{"formula": "Be3 Ti1", "sg": "R-3m", "xc": "DFT (PBEsol)", "average DOS within approximately ±0.4 eV of the Fermi level [states/eV per atom]": 0.530, "spin polarization near the Fermi level [%]": -8.09, "largest on-site spin moment [Bohr magnetons]": 0.591}
{"formula": "Eu3 O4 Sr1", "sg": "Pm-3m", "xc": "HSE06 hybrid DFT", "magnetic moment [μB per atom]": 2.6}